Calculated properties

formula; space group; method; result; experiment
CaB2O4; C2; r2SCAN+rVV10; "density 2.77 g/cm³; energy above competing phases 35 meV/atom; cohesive energy 6.69 eV/atom"; CaB2O4 (calciborite, Pccn): density 2.88 g/cm³
spinel Sc₂CdSe₄; -; r2SCAN; "density 4.80 g/cm³; energy above competing phases -4 meV/atom; cohesive energy 4.38 eV/atom"; -
MgZrN₂ (magnesium zirconium nitride); I4₁/amd, No. 141; r2SCAN; "density 5.21 g/cm³; energy above competing phases -112 meV/atom; cohesive energy 5.85 eV/atom"; -
double perovskite ZrMgLa₂O₆; -; r2SCAN; "density 6.13 g/cm³; energy above competing phases 4 meV/atom; cohesive energy 6.83 eV/atom"; -
Ge2SiO4(BO3); P1; r2SCAN+rVV10; "density 3.18 g/cm³; cohesive energy 5.76 eV/atom"; -
NaScF4; P4/nbm; r2SCAN; "density 3.37 g/cm³; cohesive energy 5.26 eV/atom"; -
Th₂N₂ClF; P4mm, No. 99; r2SCAN+rVV10; "density 8.46 g/cm³; cohesive energy 6.80 eV/atom"; -
Mn₂Ba₂Sb₂O; P6₃/mmc, No. 194; r2SCAN+rVV10; "density 5.64 g/cm³; energy above competing phases -40 meV/atom; cohesive energy 4.23 eV/atom"; -
BaCaAl₂Si₂ (barium calcium aluminum silicide); P-6m2, No. 187; r2SCAN; "density 3.22 g/cm³; energy above competing phases 0 meV/atom; cohesive energy 3.90 eV/atom; states at Fermi level 0.35 per eV per atom"; -
Tc₅Si₃ (technetium silicide); I4/mcm, No. 140; r2SCAN; "density 8.97 g/cm³; energy above competing phases 24 meV/atom; cohesive energy 6.09 eV/atom; states at Fermi level 0.82 per eV per atom"; Tc5Si3 (phase not stated): density 8.968 g/cm³ (X-ray)
fluorite-type Ga₂Pt; Fm-3m, No. 225; r2SCAN; "density 10.63 g/cm³; energy above competing phases -44 meV/atom; cohesive energy 4.42 eV/atom; states at Fermi level 0.36 per eV per atom"; -
scheelite ZrGeO₄; -; r2SCAN; "density 6.02 g/cm³; energy above competing phases -15 meV/atom; cohesive energy 6.29 eV/atom"; -